DFT results

Task: estimate the PBE0-D3(BJ)//ωB97X-D3(BJ) result for the gas-phase dissociative electron attachment e⁻ + SiF2(NHtBu) → SiF(NHtBu) + F⁻ (remark: not checked against measurements).
Answer: thermochemical reaction threshold ΔE(0 K) 1.32 eV